| formula | space group | system | method | a-axis length [Å] | lattice constant b [Å] | cell parameter along the c axis [Å] | average distance from the dopant site to its 4 nearest neighbors [Å] | relative change in mean atomic volume [%] |
|---|---|---|---|---|---|---|---|---|
| Sr3Pd2Al9 | Immm | Sn_{Al} (4-fold site), 11.1% Sn | r2SCAN | 4.461 | 10.57 | 12.88 | 2.833 | 2.852 |